Hf3SiO8 in Immm, +1.6% uniaxial strain along [010], other dimensions held by PBEsol → energy relative to the unstrained cell 3.860 meV/atom, uniaxial stress, positive in tension 7.092 GPa
WCaBa2O6 in I4/m, no. 87, -3% biaxial strain in the (110) plane by PBEsol → energy relative to the unstrained cell 24.63 meV/atom, mean in-plane stress, positive in tension -9.380 GPa
ZrHfAl4C5 in R3m, no. 160, +2.4% biaxial strain in the (0001) plane, other dimensions held by PET-OMat-S (machine-learned potential) → energy relative to the unstrained cell 19.71 meV/atom, mean in-plane stress, positive in tension 10.37 GPa
GaCuBaP2 in I-4m2, no. 119, -1% uniaxial strain along [100] by PBEsol → energy relative to the unstrained cell 0.912 meV/atom